Calculated properties

orthorhombic GaIn$_{5}$As$_{3}$Sb$_{3}$ in Pmm2, #25, +1.2% uniaxial strain parallel to [100] by r²SCAN0 (remark: doubtful: the run may have ended in a false, metastable or unconverged electronic or spin state) -> computed smallest direct gap 0.262 eV
trigonal SiSb$_{4}$Se$_{7}$ in P$\bar{3}$m1, #164, same cell size and shape as SiBi$_{4}$Se$_{7}$ by BEEF-vdW -> computed smallest direct gap 0.557 eV
tetragonal InSc$_{4}$N$_{5}$ in I4/m, #87, (001)-plane biaxial strain: +0.75% by PBE0 -> computed smallest direct gap 3.260 eV
Cu2HgSiTe3S in Pc by HSE06 -> computed smallest direct gap 1.122 eV
orthorhombic BaZn$_{2}$Si$_{2}$O$_{7}$ in Cmcm, #63, strained +4.5% in shear between [100] and [001] by mTASK -> computed smallest direct gap 6.074 eV
tetragonal Ca$_{2}$TiO$_{4}$ in P4$_{1}$22, #91 by r2SCAN -> computed smallest direct gap 3.707 eV
monoclinic Ba$_{2}$Bi$_{2}$O$_{5}$ in P2$_{1}$/c, #14, +1.5% uniaxial strain parallel to [010] by LDA -> computed smallest direct gap 1.950 eV
Mg3CdZn2Se6 in Cm, on the lattice of Mg3CdZn2S6 by r²SCAN+rVV10 -> computed smallest direct gap 2.771 eV
triclinic Zn$_{2}$HgS$_{3}$ in P1, #1 by HSE06 -> computed smallest direct gap 1.923 eV, hole effective mass m$_{h}$* harmonically averaged over directions 0.555 mₑ
monoclinic Y$_{6}$ScInN$_{8}$ in P2/m, #10, (100)-plane biaxial strain: -1% by PBEsol -> computed smallest direct gap 0.367 eV
hexagonal LiBa$_{2}$CuP$_{2}$ in P$\bar{6}$m2, #187 by GW (G0W0 from HSE06) -> computed smallest direct gap 1.305 eV
orthorhombic InGa$_{4}$AlP$_{6}$ in Pmm2, #25 by HSEsol -> computed smallest direct gap 2.139 eV, median of the optical transition energies 5.164 eV
monoclinic In$_{4}$AlP$_{2}$Sb$_{3}$ in C2, #5 by HSE06 -> computed smallest direct gap 0.897 eV, hole effective mass m$_{h}$* harmonically averaged over directions 0.133 mₑ
monoclinic Ga$_{2}$IBr in C2/m, #12 by rev-vdW-DF2 -> computed smallest direct gap 0.307 eV
Sr2Ca2AsBiO in I4mm by PBEsol+D3(BJ) -> computed smallest direct gap 0.791 eV
monoclinic Nb$_{2}$Sn$_{3}$S$_{10}$ in C2/m, #12, strained +1.5% in shear between [010] and [100] by PBE0 -> computed smallest direct gap 1.471 eV
orthorhombic Sb$_{2}$SO$_{6}$ in Ccce, #68 by HSE06 -> computed smallest direct gap 2.785 eV, median of the optical transition energies 7.685 eV
monoclinic Pb$_{2}$Sn$_{2}$S$_{3}$Te in Cm, #8 by r2SCAN -> computed smallest direct gap 0.462 eV
C7H5Sb in Pc by HISS+SOC -> computed smallest direct gap 2.702 eV
Al2B6N5P3 in P3m1 by r²SCAN0 -> computed smallest direct gap 2.711 eV, median of the optical transition energies 9.377 eV
triclinic C$_{13}$H$_{12}$Cl$_{2}$N$_{2}$OZn in P$\bar{1}$, #2, at p = 2 GPa by rVV10 (remark: doubtful: the cell isn't fully relaxed) -> computed smallest direct gap 2.019 eV
KIrS2 in P-3m1 by HSE06 -> computed smallest direct gap 2.549 eV, shear modulus (VRH average) 44.21 GPa, aggregate Young's modulus Y (VRH) 111.8 GPa, C11 174.8 GPa, C12 57.57 GPa, C13 37.59 GPa
Pb2H6Zn in P21/c by HSE06 -> computed smallest direct gap 2.255 eV, hole effective mass m$_{h}$* harmonically averaged over directions 0.435 mₑ
trigonal BaHfN$_{2}$O$_{8}$ in P$\bar{3}$, #147 by r2SCAN -> computed smallest direct gap 4.621 eV
Sc2In2AlN5 in R3m by HSE06 -> computed smallest direct gap 2.733 eV, hole effective mass m$_{h}$* harmonically averaged over directions 0.568 mₑ
monoclinic Cu$_{2}$ZnGa$_{2}$S$_{5}$ in Cm, #8, (010) plane strained biaxially by +2.4%, remaining dimensions unchanged by PBEsol -> computed smallest direct gap 0.263 eV
orthorhombic Pb$_{2}$SnTi$_{3}$O$_{9}$ in Cmmm, #65 by HSE06 -> computed smallest direct gap 2.393 eV, median of the optical transition energies 6.354 eV
trigonal InGa$_{4}$AlN$_{6}$ in P3, #143, -0.5% uniaxial strain parallel to [0001] by HSE06 -> computed smallest direct gap 3.047 eV, median of the optical transition energies 8.938 eV
C6H3Cl3 in C2/c by HSE06+D3 -> computed smallest direct gap 4.862 eV
CaAc2O4 in I4/mmm by HSE06 -> computed smallest direct gap 4.065 eV
rhombohedral LaFCl$_{2}$ in R3m, #160 by vdW-DF2 -> computed smallest direct gap 3.564 eV
monoclinic MgAgScSe$_{3}$ in Cm, #8 by HSE06 -> computed smallest direct gap 2.798 eV